{"compound": "CuAu-type NiPt", "system": "As_Ni, As doping level: 25%", "method": "HISS", "remark": "doubtful: the run may have ended in a false, metastable or unconverged electronic or spin state", "D(E) averaged from about 0.4 eV below to about 0.4 eV above E_F [states/eV per atom]": 0.270, "spin polarisation near the Fermi level [%]": -9.22, "total spin magnetic moment of the cell [μB]": 3.533, "largest local magnetic moment (spin contribution) [μB]": 1.437}
{"compound": "Rh3S8", "space_group": "R-3", "method": "r2SCAN", "D(E) averaged from about 0.4 eV below to about 0.4 eV above E_F [states/eV per atom]": 0.342}
{"compound": "LiIrPb₂O₆", "space_group": "#146", "system": "Mg_Li, 1 in every 4 substituted", "method": "PBEsol", "D(E) averaged from about 0.4 eV below to about 0.4 eV above E_F [states/eV per atom]": 0.410}
{"compound": "YLuAu₆", "space_group": "#25", "method": "LDA (VWN)", "D(E) averaged from about 0.4 eV below to about 0.4 eV above E_F [states/eV per atom]": 0.358}